Relaxed structures from a DFT study of interstitial O near the interface of amorphous HfO2 on amorphous InGa3Zn2O8

They can include metastable forms and reference structures, such as a clean host or a free molecule. Learned potentials proposed many of the starting structures, and made any amorphous part.

A periodic cell (Ga30Hf40In10O161Zn20), relaxed in r2SCAN:
261
Lattice="11 0 0 0 11 0 0 0 25.96" pbc="T T T"
O 6.304 8.364 0.009
Ga 0.892 4.821 0.168
O 1.332 1.284 0.386
Ga 1.803 9.334 0.55
O 4.278 10.987 0.648
O 4.512 5.735 0.738
O 0.594 7.966 0.767
O 10.269 5.789 0.942
O 3.458 8.454 0.912
Zn 4.752 1.882 0.987
In 9.601 2.444 1.033
O 7.66 9.924 1.373
O 1.829 5.443 1.686
O 7.178 5.856 1.711
Zn 7.234 0.816 1.756
Zn 7.081 7.948 1.793
In 9.76 9.831 1.822
O 0.982 10.338 1.944
O 6.206 2.611 2.144
Zn 5.701 4.57 2.083
Ga 4.475 9.766 2.085
Ga 0.493 6.73 2.25
Ga 1.474 1.254 2.308
O 3.203 2.028 2.267
O 9.071 7.757 2.333
O 0.525 2.902 2.356
In 3.461 6.753 2.449
O 9.299 0.87 2.473
Ga 8.893 5.594 2.527
O 8.879 3.708 2.563
Zn 2.655 3.841 2.687
O 5.207 8.071 2.875
O 5.746 0.033 3.016
O 1.688 7.817 3.145
O 4.244 4.904 3.388
O 3.29 10.178 3.443
O 10.593 5.74 3.548
Zn 7.533 2.849 3.631
Ga 1.468 9.607 3.74
Zn 4.097 0.987 3.768
Ga 0.144 4 3.838
O 10.29 9.639 3.993
O 1.163 0.714 4.128
O 8.173 6.037 4.288
In 10.06 0.786 4.509
O 1.885 4.207 4.531
In 9.064 7.934 4.489
Ga 6.747 10.611 4.485
Ga 5.436 7.851 4.718
O 7.099 8.849 4.695
O 8.001 0.953 4.946
O 3.438 6.871 4.889
O 10.227 2.939 5.032
O 6.593 3.541 5.109
Ga 3.431 5.024 5.162
O 3.679 1.937 5.321
Ga 7.211 5.175 5.548
O 1.604 9.283 5.597
O 5.879 6.408 5.724
O 5.86 0.207 5.985
In 1.896 1.218 6.065
Ga 2.746 7.998 6.145
Zn 5.05 2.905 6.194
O 4.564 8.667 6.342
O 9.732 7.888 6.456
O 10.806 0.316 6.567
Zn 0.006 9.307 6.7
Ga 7.437 1.09 6.774
Ga 10.434 3.394 6.798
O 4.042 4.518 6.847
Ga 4.733 10.351 7.127
O 1.043 2.651 7.323
O 10.531 5.139 7.294
O 7.933 5.178 7.271
Zn 5.655 7.209 7.42
O 3.021 10.974 7.411
O 6.302 2.308 7.579
O 9.08 2.307 7.567
Ga 9.114 6.604 7.621
O 2.025 7.424 7.732
O 8.306 10.744 7.788
Ga 9.917 0.627 8.214
O 7.401 7.634 8.233
Zn 0.918 5.872 8.293
O 5.773 10.387 8.624
In 7.686 3.594 8.675
O 0.386 9.811 8.669
Ga 4.192 4.655 8.786
O 4.541 6.643 8.89
Ga 7.442 9.406 8.863
Ga 2.191 10.314 8.925
Zn 1.76 2.656 9.029
O 3.762 2.854 9.148
Zn 5.457 1.521 9.183
O 10.197 6.896 9.21
Ga 2.848 7.377 9.464
O 6.004 4.611 9.584
O 2.365 5.453 9.605
O 3.463 9.162 9.595
O 1.944 0.77 9.974
O 9.907 1.004 10.044
Ga 10.713 8.687 10.024
O 7.174 2.034 10.082
O 8.941 9.324 10.136
In 6.323 6.631 10.194
O 8.861 4.154 10.439
O 6.426 8.821 10.491
O 1.333 7.835 10.604
Ga 9.553 5.866 10.678
Ga 4.87 9.88 10.687
O 4.836 0.703 10.789
O 1.13 3.137 10.767
Ga 8.303 0.919 11.016
Zn 0.488 0.455 11.153
In 3.309 1.995 11.211
O 8.146 6.85 11.191
Ga 1.843 4.8 11.425
Zn 7.209 3.462 11.54
O 3.545 4.026 11.683
O 10.977 5.326 11.683
Ga 7.953 8.795 11.698
O 5.072 6.695 11.869
O 0.086 9.614 11.856
In 10.261 3.143 12.015
O 7.689 10.671 12.216
O 4.529 9.379 12.405
O 8.339 2.099 12.498
Ga 4.728 5.072 12.525
Ga 1.139 8.052 12.496
O 10.971 1.299 12.827
O 2.111 6.332 12.817
O 2.802 0.942 12.93
O 6.232 4.13 12.964
Zn 5.694 8.058 13.207
O 1.287 3.732 13.329
O 10.587 7.421 13.396
O 7.598 8.236 13.392
Zn 10.368 10.41 13.47
Zn 3.466 10.233 13.644
O 9.703 4.207 13.795
Hf 0.245 5.534 13.862
Hf 7.408 0.807 14.086
Hf 1.558 1.951 14.105
O 2.108 8.632 14.059
O 4.295 5.252 14.371
Zn 8.918 7.452 14.552
O 5.722 2.028 14.698
Hf 3.177 6.935 14.711
O 8.92 10.682 14.735
Hf 5.737 4.023 15.034
O 4.914 7.955 14.98
O 0.533 10.812 15.048
O 8.46 2.146 15.327
O 6.123 10.621 15.274
O 1.653 5.682 15.356
O 3.025 2.453 15.5
O 3.304 10.588 15.536
O 7.324 5.08 15.563
O 10.063 5.97 15.599
O 0.392 2.212 15.758
Hf 9.124 4.101 15.789
Hf 9.936 0.863 16.102
Hf 4.605 1 16.119
Hf 1.562 9.473 16.148
O 7.939 7.888 16.175
Hf 6.16 8.877 16.441
O 2.683 7.678 16.602
O 10.983 8.129 16.698
O 5.41 3.945 17.014
O 10.952 4.141 17.043
Hf 0.682 6.229 17.071
Hf 1.824 3.012 17.153
O 5.459 7.199 17.55
O 10.116 10.399 17.497
O 5.954 1.208 17.617
O 8.425 4.291 17.694
Hf 6.841 5.657 17.789
Hf 9.133 8.507 17.753
O 9.503 1.846 17.876
O 3.497 1.891 17.892
O 4.938 9.726 17.939
O 7.493 9.714 17.916
O 2.155 10.1 17.887
O 2.18 4.857 18.004
Hf 3.665 8.106 18.436
O 1.033 1.798 18.553
O 8.224 6.865 18.69
Hf 5.29 2.854 18.792
Hf 10.033 3.667 18.875
O 10.734 5.799 18.884
O 1.641 7.547 18.996
Hf 10.059 0.429 19.247
Hf 6.415 10.947 19.245
Hf 2.682 0.507 19.308
O 6.054 4.805 19.396
O 10.123 8.47 19.56
O 3.828 6.492 19.688
O 6.924 2.111 19.798
Hf 1.774 5.656 19.914
O 4.64 0.932 19.989
O 3.25 9.439 20.099
O 8.367 10.821 20.149
O 8.827 4.536 20.232
O 0.77 10.814 20.163
O 0.714 3.933 20.273
O 4.201 3.45 20.418
Hf 9.459 6.5 20.438
O 9.825 2.108 20.453
Hf 0.95 8.802 20.543
O 6.159 9.749 20.963
O 2.378 1.643 21.075
Hf 4.745 5.326 21.162
Hf 7.638 3.249 21.296
O 0.4 6.801 21.268
O 8.082 7.697 21.334
Hf 0.559 2.306 21.456
O 2.648 5.585 21.741
Hf 8.161 9.64 21.849
Hf 4.381 9.039 21.854
Hf 4.213 2.001 21.976
O 6.642 4.89 21.969
O 5.319 7.172 22.024
O 10.296 9.514 21.967
O 2.282 8.434 22.16
O 9.138 5.667 22.443
O 6.225 2.122 22.493
O 4.197 10.949 22.498
O 4.253 3.973 22.88
Hf 7.255 6.662 22.933
O 8.658 2.832 22.997
O 0.5 0.91 23.083
O 0.42 3.492 23.064
Hf 1.623 6.759 23.072
O 7.287 8.677 23.532
O 8.704 10.777 23.547
Hf 10.716 10.185 23.816
O 3.151 1.708 23.948
Hf 9.629 4.403 23.923
O 0.263 8.179 23.945
O 4.325 8.921 24.004
Hf 7.075 2.159 24.405
O 3.117 6.369 24.39
Hf 1.234 2.199 24.523
O 0.315 5.764 24.512
O 5.817 5.943 24.474
Hf 3.895 10.852 24.53
O 6.04 0.28 24.639
O 8.517 6.402 24.71
Hf 4.143 4.481 24.756
O 1.921 10.159 24.886
O 8.098 3.806 25.227
Hf 7.49 9.962 25.179
Hf 4.649 7.45 25.349
O 5.41 2.986 25.39
O 2.336 3.83 25.393
Hf 10.174 7.339 25.4
O 10.74 3.426 25.546
O 9.569 9.351 25.557
O 0 0.868 25.823
Zn 7.194 5.407 25.819
O 8.107 1.177 25.907

A periodic cell (Ga30Hf40In10O161Zn20), relaxed in r2SCAN:
261
Lattice="11 0 0 0 11 0 0 0 25.96" pbc="T T T"
O 6.328 8.403 0.057
Ga 0.862 4.764 0.245
O 1.183 1.247 0.365
Ga 1.813 9.294 0.546
O 4.332 10.986 0.646
O 4.509 5.729 0.724
O 0.621 7.909 0.744
O 3.475 8.442 0.911
Zn 4.516 1.964 0.959
In 9.453 2.479 0.965
O 10.234 5.756 0.972
O 7.689 10.042 1.453
Zn 6.851 0.819 1.581
O 1.834 5.484 1.689
O 7.167 5.851 1.71
Zn 7.097 7.969 1.832
In 9.791 9.864 1.831
O 1.029 10.261 1.941
O 6.071 2.612 2.128
Zn 5.664 4.592 2.067
Ga 4.451 9.743 2.095
O 3.029 1.959 2.231
Ga 1.127 1.288 2.29
O 0.606 3.136 2.343
Ga 0.477 6.729 2.259
O 9.067 7.789 2.307
O 9.993 0.952 2.369
Ga 8.869 5.549 2.531
In 3.44 6.748 2.454
O 8.782 3.655 2.558
Zn 2.606 3.799 2.728
O 5.216 8.046 2.86
O 5.667 0.034 3.02
O 1.664 7.798 3.175
O 4.209 4.888 3.384
O 3.314 10.082 3.507
Zn 7.413 2.814 3.607
O 10.549 5.772 3.57
Zn 3.927 0.963 3.715
Ga 1.482 9.602 3.738
Ga 0.174 4.069 3.898
O 10.244 9.657 4.014
O 1.187 0.711 4.14
O 8.136 6.039 4.268
Ga 6.729 10.609 4.436
In 10.082 0.79 4.539
In 9.056 7.927 4.471
O 1.889 4.258 4.617
Ga 5.419 7.851 4.711
O 7.085 8.85 4.666
O 7.995 0.977 4.824
O 3.464 6.901 4.884
O 10.249 2.953 5.033
O 6.568 3.542 5.117
Ga 3.458 5.053 5.179
O 3.676 1.915 5.313
Ga 7.199 5.174 5.545
O 1.586 9.286 5.604
O 5.875 6.413 5.729
O 5.9 0.208 5.967
In 1.896 1.222 6.078
Ga 2.751 8.021 6.142
Zn 5.03 2.891 6.193
O 4.571 8.682 6.348
O 9.721 7.881 6.444
O 10.807 0.318 6.575
Ga 7.452 1.11 6.724
Zn 10.988 9.303 6.697
Ga 10.437 3.399 6.802
O 4.059 4.522 6.857
Ga 4.751 10.373 7.107
O 1.03 2.639 7.345
O 10.529 5.141 7.301
O 7.934 5.176 7.263
Zn 5.651 7.224 7.42
O 3.035 10.979 7.413
O 9.065 2.304 7.534
O 6.304 2.302 7.566
Ga 9.109 6.607 7.619
O 2.041 7.421 7.727
O 8.308 10.75 7.749
Ga 9.909 0.632 8.21
O 7.401 7.639 8.23
Zn 0.925 5.879 8.285
O 5.778 10.395 8.615
In 7.679 3.595 8.665
O 0.396 9.81 8.664
Ga 4.201 4.658 8.791
Ga 7.444 9.418 8.846
O 4.548 6.646 8.896
Ga 2.2 10.316 8.924
Zn 1.768 2.66 9.039
Zn 5.469 1.509 9.173
O 3.77 2.855 9.15
O 10.199 6.904 9.204
Ga 2.853 7.379 9.464
O 6.011 4.614 9.594
O 2.368 5.455 9.605
O 3.466 9.163 9.604
O 1.954 0.77 9.979
O 9.908 1.014 10.035
Ga 10.715 8.693 10.017
O 7.178 2.038 10.076
O 8.941 9.34 10.12
In 6.329 6.639 10.193
O 8.864 4.159 10.428
O 6.43 8.829 10.485
O 1.333 7.837 10.603
Ga 9.558 5.869 10.67
Ga 4.872 9.88 10.692
O 4.848 0.703 10.789
O 1.132 3.14 10.774
Ga 8.305 0.926 11.013
Zn 0.49 0.461 11.148
In 3.323 1.997 11.212
O 8.156 6.861 11.184
Ga 1.846 4.805 11.425
Zn 7.21 3.471 11.533
O 3.548 4.031 11.684
O 10.978 5.331 11.683
Ga 7.957 8.804 11.687
O 5.083 6.7 11.873
O 0.084 9.618 11.85
In 10.264 3.149 12.015
O 7.696 10.678 12.214
O 4.538 9.383 12.413
O 8.342 2.107 12.494
Ga 4.734 5.076 12.524
Ga 1.142 8.058 12.493
O 10.978 1.303 12.826
O 2.114 6.338 12.817
O 2.815 0.951 12.935
O 6.234 4.128 12.966
Zn 5.703 8.062 13.213
O 1.29 3.74 13.333
O 10.594 7.43 13.4
O 7.606 8.244 13.383
Zn 10.371 10.415 13.467
Zn 3.472 10.239 13.648
O 9.706 4.213 13.795
Hf 0.246 5.541 13.862
Hf 7.412 0.811 14.086
Hf 1.565 1.96 14.105
O 2.114 8.637 14.058
O 4.295 5.256 14.369
Zn 8.924 7.468 14.551
O 5.727 2.03 14.7
Hf 3.179 6.939 14.71
O 8.922 10.687 14.734
Hf 5.732 4.025 15.036
O 4.917 7.959 14.985
O 0.531 10.807 15.049
O 8.467 2.15 15.326
O 6.128 10.624 15.281
O 1.654 5.688 15.356
O 3.033 2.464 15.501
O 3.309 10.593 15.54
O 7.317 5.084 15.566
O 10.062 5.978 15.599
O 0.405 2.204 15.763
Hf 9.119 4.112 15.785
Hf 9.939 0.866 16.103
Hf 4.609 1.006 16.121
Hf 1.564 9.474 16.147
O 7.941 7.902 16.172
Hf 6.159 8.88 16.449
O 2.686 7.679 16.604
O 10.986 8.132 16.703
O 5.411 3.939 17.019
O 10.95 4.143 17.039
Hf 0.682 6.231 17.072
Hf 1.826 3.015 17.155
O 10.109 10.4 17.498
O 5.949 1.202 17.626
O 5.458 7.195 17.553
O 8.423 4.291 17.692
Hf 6.836 5.651 17.797
Hf 9.132 8.507 17.756
O 9.501 1.846 17.878
O 3.495 1.891 17.895
O 7.492 9.712 17.93
O 2.155 10.101 17.887
O 2.177 4.861 18.009
O 4.938 9.717 17.956
Hf 3.662 8.102 18.442
O 1.03 1.807 18.56
O 8.22 6.864 18.69
Hf 5.287 2.849 18.799
Hf 10.031 3.668 18.87
O 10.731 5.801 18.884
O 1.639 7.549 19.004
Hf 10.05 0.427 19.25
Hf 2.678 0.505 19.306
Hf 6.411 10.941 19.259
O 6.054 4.798 19.405
O 10.122 8.471 19.564
O 3.825 6.49 19.698
O 6.921 2.106 19.804
Hf 1.769 5.66 19.922
O 4.634 0.929 19.996
O 3.242 9.436 20.107
O 8.821 4.537 20.227
O 0.765 10.816 20.16
O 8.366 10.818 20.165
O 0.706 3.938 20.276
O 4.198 3.45 20.426
Hf 9.459 6.501 20.436
O 9.813 2.11 20.455
Hf 0.946 8.805 20.556
O 6.16 9.749 20.983
O 2.376 1.648 21.066
Hf 4.736 5.324 21.174
Hf 7.636 3.255 21.292
O 0.396 6.802 21.274
O 8.086 7.702 21.34
Hf 0.553 2.3 21.445
O 2.639 5.587 21.753
Hf 4.38 9.035 21.856
Hf 8.178 9.641 21.868
Hf 4.194 2 21.981
O 6.635 4.887 21.979
O 5.325 7.171 22.028
O 10.299 9.515 21.976
O 2.275 8.431 22.179
O 9.141 5.659 22.435
O 6.204 2.124 22.486
O 4.185 10.945 22.501
O 4.235 3.974 22.892
Hf 7.262 6.657 22.931
O 0.53 0.888 23.041
O 8.62 2.844 23.015
O 0.394 3.477 23.064
Hf 1.609 6.756 23.092
O 7.317 8.667 23.561
O 8.725 10.779 23.578
Hf 10.74 10.186 23.839
Hf 9.622 4.406 23.935
O 3.14 1.692 23.965
O 0.244 8.168 23.959
O 4.353 8.914 24.008
Hf 7.017 2.167 24.392
O 3.124 6.388 24.398
Hf 1.211 2.183 24.509
O 0.311 5.742 24.543
O 5.831 5.952 24.48
Hf 3.9 10.841 24.532
O 6.055 0.271 24.615
O 8.525 6.348 24.706
Hf 4.101 4.501 24.766
O 1.939 10.139 24.891
Hf 7.517 9.966 25.196
O 8.098 3.767 25.278
O 5.362 2.983 25.385
O 2.317 3.806 25.416
Hf 10.167 7.318 25.422
Hf 4.684 7.455 25.357
O 10.716 3.4 25.549
O 9.557 9.326 25.587
O 10.921 0.818 25.663
Zn 7.19 5.39 25.826
O 8.02 1.184 25.946

A periodic cell (Ga30Hf40In10O161Zn20, charge -2), relaxed in r2SCAN:
261
Lattice="11 0 0 0 11 0 0 0 25.96" pbc="T T T"
O 6.239 8.535 0.02
Ga 0.84 4.9 0.077
O 0.691 1.421 0.467
Ga 1.763 9.43 0.548
O 4.337 10.962 0.679
O 4.515 6.053 0.754
O 4.169 3.575 0.905
O 10.248 5.865 0.871
O 0.369 8.194 0.877
O 3.367 8.527 0.92
In 9.744 2.43 1.007
Zn 4.721 1.778 1.241
O 7.738 10.003 1.334
O 1.801 5.582 1.538
O 7.132 5.715 1.641
Zn 7.345 0.85 1.689
Zn 7.004 7.858 1.709
In 9.795 9.761 1.827
Zn 5.594 4.469 1.965
O 1.047 10.37 2.002
O 6.38 2.465 2.132
Ga 4.46 9.738 2.125
Ga 0.473 6.765 2.205
Ga 1.37 1.27 2.259
Zn 2.762 3.741 2.276
O 8.905 7.712 2.308
O 9.47 0.853 2.443
O 3.128 1.738 2.475
O 0.805 3.12 2.481
O 8.965 3.684 2.494
Ga 8.87 5.56 2.473
In 3.427 6.768 2.46
O 5.231 8.032 2.849
O 5.7 10.969 3.049
O 1.659 7.792 3.17
O 4.054 4.836 3.407
O 10.571 5.786 3.499
Zn 7.604 2.878 3.594
O 3.341 9.973 3.607
Ga 1.472 9.585 3.764
Zn 4.006 0.812 3.935
Ga 0.284 4.118 3.955
O 10.258 9.558 3.977
O 1.127 0.669 4.168
O 8.164 5.95 4.26
In 10.053 0.753 4.501
In 9.013 7.867 4.462
Ga 6.738 10.578 4.473
Ga 5.397 7.838 4.706
O 7.076 8.819 4.745
O 8.008 0.9 4.938
O 3.496 6.905 4.887
O 10.233 2.953 4.996
O 6.617 3.486 5.097
O 1.65 4.442 5.139
Ga 3.357 5.029 5.178
O 3.639 1.892 5.43
Ga 7.186 5.138 5.534
O 1.56 9.25 5.635
O 5.91 6.415 5.719
O 5.863 0.185 5.997
In 1.839 1.163 6.094
Ga 2.752 8.002 6.141
Zn 5.043 2.908 6.17
O 9.699 7.821 6.444
O 4.564 8.652 6.396
O 10.737 0.239 6.563
Zn 10.947 9.255 6.702
Ga 7.429 1.09 6.751
Ga 10.442 3.377 6.757
O 4.116 4.544 6.858
Ga 4.729 10.345 7.137
O 7.887 5.17 7.274
O 0.905 2.47 7.434
O 10.465 5.065 7.419
Zn 5.648 7.185 7.415
O 3.007 10.934 7.432
O 9.04 2.294 7.516
O 6.283 2.296 7.58
Ga 9.086 6.574 7.64
O 2.054 7.374 7.73
O 8.271 10.751 7.822
Ga 9.894 0.657 8.189
Zn 0.955 5.829 8.205
O 7.388 7.617 8.266
In 7.689 3.575 8.654
O 0.402 9.756 8.675
O 5.743 10.366 8.663
Ga 4.219 4.634 8.774
O 4.556 6.617 8.914
Ga 7.438 9.398 8.876
Ga 2.187 10.271 8.938
Zn 1.78 2.632 9.045
Zn 5.455 1.504 9.183
O 3.763 2.841 9.166
O 10.188 6.895 9.215
Ga 2.849 7.337 9.473
O 6.021 4.58 9.626
O 2.366 5.42 9.603
O 3.454 9.123 9.629
O 1.964 0.729 9.996
O 9.903 0.996 10.027
Ga 10.714 8.649 10.018
O 7.181 2.013 10.069
O 8.949 9.309 10.149
In 6.332 6.616 10.201
O 8.871 4.136 10.432
O 6.436 8.807 10.513
O 1.33 7.795 10.621
Ga 9.567 5.846 10.666
Ga 4.877 9.873 10.675
O 4.853 0.701 10.815
O 1.139 3.107 10.783
Ga 8.306 0.907 11.012
Zn 0.475 0.427 11.128
In 3.307 1.972 11.23
O 8.158 6.823 11.204
Ga 1.845 4.774 11.417
Zn 7.188 3.456 11.503
O 3.547 4.003 11.713
O 10.984 5.306 11.688
Ga 7.969 8.773 11.704
O 5.072 6.679 11.877
O 0.094 9.59 11.872
In 10.245 3.141 12.015
O 7.708 10.655 12.218
O 4.544 9.377 12.403
O 8.317 2.095 12.491
Ga 4.731 5.057 12.543
Ga 1.141 8.024 12.504
O 10.936 1.276 12.793
O 2.127 6.305 12.835
O 2.774 0.91 12.934
O 6.263 4.146 12.957
Zn 5.702 8.051 13.197
O 1.279 3.703 13.327
O 10.595 7.387 13.411
O 7.609 8.213 13.399
Zn 10.373 10.4 13.468
Zn 3.455 10.206 13.634
O 9.706 4.201 13.808
Hf 0.268 5.504 13.877
Hf 7.4 0.79 14.077
Hf 1.502 1.906 14.097
O 2.109 8.611 14.064
O 4.343 5.238 14.4
Zn 8.92 7.382 14.551
O 5.703 2.031 14.676
Hf 3.192 6.916 14.722
O 8.933 10.672 14.723
Hf 5.828 4.027 15.03
O 4.931 7.933 14.975
O 0.582 10.881 15.047
O 6.124 10.604 15.243
O 8.417 2.124 15.33
O 1.687 5.652 15.377
O 2.956 2.385 15.485
O 3.326 10.541 15.532
O 7.42 5.041 15.587
O 10.112 5.926 15.624
O 0.254 2.328 15.681
Hf 9.234 4.021 15.835
Hf 9.929 0.865 16.09
Hf 4.591 0.995 16.085
O 7.959 7.856 16.166
Hf 1.572 9.485 16.167
Hf 6.174 8.856 16.428
O 2.712 7.683 16.609
O 0.007 8.117 16.681
O 5.438 3.981 17.009
Hf 1.832 3.032 17.131
O 0.01 4.155 17.108
Hf 0.723 6.232 17.098
O 5.949 1.21 17.545
O 10.168 10.391 17.456
O 5.504 7.169 17.561
O 8.507 4.293 17.724
Hf 9.152 8.51 17.73
Hf 6.912 5.617 17.798
O 3.515 1.93 17.863
O 9.532 1.854 17.85
O 4.958 9.69 17.912
O 7.52 9.728 17.854
O 2.144 10.139 17.885
O 2.231 4.856 18.013
O 1.068 1.782 18.486
Hf 3.722 8.056 18.455
O 8.269 6.872 18.688
Hf 5.298 2.851 18.771
Hf 10.1 3.671 18.936
O 10.783 5.809 18.922
O 1.688 7.542 18.98
Hf 10.103 0.423 19.221
Hf 6.434 10.98 19.19
Hf 2.722 0.535 19.302
O 6.264 4.683 19.423
O 10.161 8.501 19.521
O 6.964 2.093 19.688
O 3.856 6.433 19.701
O 4.666 0.95 19.903
Hf 1.788 5.651 19.933
O 3.273 9.451 20.07
O 8.388 10.829 20.076
O 0.806 10.847 20.197
O 0.79 3.901 20.29
O 8.942 4.575 20.317
O 9.945 2.081 20.39
O 4.299 3.499 20.458
Hf 9.471 6.573 20.478
Hf 0.993 8.815 20.509
O 6.143 9.817 20.908
O 2.44 1.661 21.082
Hf 7.481 3.397 21.155
Hf 4.671 5.373 21.342
O 0.416 6.849 21.262
O 8.041 7.761 21.303
Hf 0.612 2.253 21.496
O 2.617 5.633 21.774
Hf 8.09 9.704 21.796
Hf 4.367 9.149 21.879
O 10.271 9.497 21.924
O 6.607 5.01 22.012
O 5.254 7.271 22.042
Hf 4.231 2.126 22.077
O 2.281 8.507 22.134
O 6.255 2.16 22.357
O 4.233 0.059 22.521
O 9.123 5.861 22.523
O 8.695 2.912 22.726
O 4.192 4.025 22.949
O 0.515 3.466 23.049
Hf 7.22 6.781 22.988
Hf 1.649 6.837 23.117
O 0.455 0.961 23.206
O 8.669 10.862 23.438
O 7.154 8.823 23.46
Hf 9.749 4.357 23.716
Hf 10.658 10.197 23.726
O 0.369 8.279 24.005
O 4.224 9.03 23.996
O 3.223 1.781 24.066
Hf 7.244 2.21 24.249
O 0.244 5.851 24.425
O 3.095 6.445 24.409
O 5.794 6.052 24.483
O 6.088 0.385 24.643
Hf 3.977 10.94 24.59
Hf 1.308 2.183 24.686
O 8.351 6.792 24.802
O 5.785 3.229 24.983
O 8.262 3.935 24.988
Hf 4.207 4.483 24.991
O 1.9 10.424 24.98
O 2.219 3.939 25.221
Hf 7.502 10.037 25.162
Hf 4.617 7.539 25.34
Hf 10.137 7.397 25.361
O 9.575 9.47 25.437
O 10.71 3.488 25.453
Zn 7.233 5.365 25.716
O 8.281 1.259 25.812
